Simulation summary

Within rSCAN, Nb2RuWO8 in No. 2 (remark: doubtful: it includes the strain energy of another functional's geometry) is found to have a mixing enthalpy with respect to P21/c NbWO4 and P21/c NbRuO4 of -61.54 meV per atom.